Crystal & Symmetry & System & Theory & Result \\
\hline
BaInF₅ & Immm & - & r²SCAN & E(VB) − E(VB−1) 0.09 eV \\
Ni₃RhPt₂ & P4/mmm & - & r²SCAN & magnitude of ms(Ni) with SOC 0.95 μB; magnitude of ms(Rh) with SOC 0.94 μB; magnitude of ms(Pt) with SOC 0.34 μB; net spin magnetisation including spin-orbit coupling 4.21 μB per formula unit \\
Na₂CeSn₃Se₆ & C2/m & Sn-119 Mossbauer data & r²SCAN+rVV10 & average Mössbauer isomer shift (IS) referenced to CaSnO₃ or SnO₂ 3.81 mm/s \\
RbPbPO4 & P21/m & - & r²SCAN & electric field gradient Vzz at Rb 2.18 ×10²¹ V/m²; electric field gradient asymmetry η at the rubidium nucleus 0.71; magnitude of the Rb quadrupole coupling constant 7.04 MHz; highest zero-field quadrupole resonance frequency of the Rb nuclei 3.81 MHz; electric field gradient Vzz at Pb -23.2 ×10²¹ V/m²; electric field gradient asymmetry η at the lead nucleus 0.39 \\